LDA run on ZnWO4 (space group P21/c) (remark: doubtful: it includes the strain energy of another functional's geometry) finished: formation energy = -2.17 eV/atom [lab value: ZnWO4 (sanmartinite, P2/c): formation enthalpy -294.6 kcal/mol, or -2.129 eV/atom (298 K)]
r2SCAN run on In2Al5As4Sb3 (space group Cm), neutral As-on-Al antisite (site 4 of 5), 42-atom cell finished: avg. 1NN radial relaxation around the defect (+ outward, − inward) = 0.127 angstrom, largest displacement of a host atom = 0.193 angstrom
r2SCAN run on tetragonal FeSi2, Mo dopant on a Si site (MoSi), 1 in 16 finished: substitution energy = 1.83 eV
HSE06 run on Mg2HfZn3, (101)-cut slab, about 12 Å thick ({310} on the underlying cubic axes) finished: E_vac − E_F = 3.98 eV
LDA run on Sc4SeS3 (space group Cmmm), neutral Se vacancy, 32-atom cell, from the pure elements (remark: doubtful: it includes the strain energy of another functional's geometry) finished: formation energy E_f = 3.99 eV
r2SCAN run on In7P4As3 (space group Cm, No. 8), Hg dopant on an In site (HgIn) (site 3 of 7), 4.76% Hg finished: calculated widest band gap in the vicinity of the Fermi level = 0.515 eV, calculated energy gap between occupied and unoccupied states = 0.000 eV
EAM (force field) run on MoNi8 (space group I4/mmm, No. 139) finished: Voigt–Reuss–Hill shear modulus = 69.33 GPa, Young's modulus E in the Hill approximation = 183.2 GPa, elastic stiffness constant C11 = 298.9 GPa, elastic stiffness constant C12 = 64.22 GPa, elastic stiffness constant C13 = 152.7 GPa, elastic stiffness constant C33 = 198.3 GPa
LDA run on In5S8 (space group I-4m2, No. 119) finished: D(E) averaged from about 0.4 eV below to about 0.4 eV above E_F = 0.685 states/eV per atom